compound	symmetry	case	functional	remark	result
TaNb7N12	Pm	-	HSE	doubtful: it includes the strain energy of another functional's geometry	formation enthalpy -1.02 eV atom⁻¹
AgCu19	P-1	Ni substituting for Cu (site 9 of 10), 1 in 38	BLYP	doubtful: it includes the strain energy of another functional's geometry	substitutional energy 0.05 eV
Ti3GaC	P4/mbm, No. 127	-	DFT-LDA	doubtful: it includes the strain energy of another functional's geometry	formation enthalpy -0.70 eV atom⁻¹
Sn2NiF6	-	two-dimensional (2D) nanosheet	HSE12	-	E_vac − E_VBM 8.03 eV